Task: estimate the PET-MAD-S 1.6 (machine-learned potential) result for Y₄GePTe₂ (Cmmm, no. 65).
Answer: shear modulus (VRH average) 40.10 GPa, Young's modulus (Voigt–Reuss–Hill average) 99.94 GPa, highest zone-center phonon frequency of the computed cell 214.1 cm^-1, Poisson's ratio from the Hill-averaged bulk and shear moduli 0.246, isotropic aggregate VP 4.638 km s⁻¹ and transverse wave speed cT in a polycrystalline solid 2.691 km s⁻¹

Q: What does PET-MAD-S 1.6 (machine-learned potential) give for CuAgRbCsTe₂ (P3m1, no. 156) (1 + 1 superlattice)?
A: The shear modulus (VRH average) is 16.23 GPa, the Young's modulus (Voigt–Reuss–Hill average) is 40.60 GPa, the highest zone-center phonon frequency of the computed cell is 165.4 cm^-1, the Poisson's ratio from the Hill-averaged bulk and shear moduli is 0.251, the isotropic aggregate VP is 3.066 km s⁻¹ and the transverse wave speed cT in a polycrystalline solid is 1.768 km s⁻¹.

Task: estimate the SevenNet-0 (machine-learned potential) result for V3Cr3Sn2 (R32) (1 + 1 superlattice).
Answer: shear modulus (VRH average) 31.78 GPa, Young's modulus (Voigt–Reuss–Hill average) 89.40 GPa, highest zone-center phonon frequency of the computed cell 248.6 cm^-1, Poisson's ratio from the Hill-averaged bulk and shear moduli 0.407, isotropic aggregate VP 5.058 km s⁻¹ and transverse wave speed cT in a polycrystalline solid 2.005 km s⁻¹

Task: estimate the PET-OMAD-S (machine-learned potential) result for MoReVNbB₄ (Cm, no. 8) (1 + 1 superlattice).
Answer: shear modulus (VRH average) 173.2 GPa, Young's modulus (Voigt–Reuss–Hill average) 429.5 GPa, highest zone-center phonon frequency of the computed cell 782.5 cm^-1, Poisson's ratio from the Hill-averaged bulk and shear moduli 0.240, isotropic aggregate VP 7.205 km s⁻¹ and transverse wave speed cT in a polycrystalline solid 4.216 km s⁻¹